Simulation summary

## diffusion of the pair of substitutional Mg and a vacancy on Al sites along the Σ3 (112)[1-10] symmetric tilt grain boundary in L12 Al3Sc
r²SCAN results
remark: not checked against measurements
point-defect segregation energy from bulk Al3Sc (negative if exothermic): -0.60 eV